non-polar orthorhombic (Pbcn) HfO2 with Ca on 3.12% of the cation sites and Mo on 3.12% of the cation sites, stress-free, one quasi-random Hf30CaMoO64 cell by r2SCAN+rVV10 => mean Ca charge state from Bader partitioning, positive for electron loss 1.59 e, mean Hf charge state from Bader partitioning, positive for electron loss 2.73 e, mean Mo charge state from Bader partitioning, positive for electron loss 2.90 e, mean O charge state from Bader partitioning, positive for electron loss -1.35 e